Computed values

SmAgSi [P-62m, no. 189] by r²SCAN -> energy of formation -0.6 eV/atom
LaPt2Zn [R-3m, no. 166] by r²SCAN -> energy of formation -1.0 eV/atom